Calculated properties

According to BEEF-vdW, a neutral oxygen interstitial defect in MnSb4Se7 (space group C2/m) (36-site supercell) (remark: not the ground state; doubtful: the moment doesn't fit the electron count, so bands are partly filled on this k-mesh) has a total spin magnetic moment of the cell of 13.5 μ_B and a maximum local spin moment of 4.178 μ_B.

At the HSE06 level, a (101)-oriented Fe4RhZr5 surface (space group P4/mmm) (9.3 Å thick film) shows a work function Φ of 3.67 eV.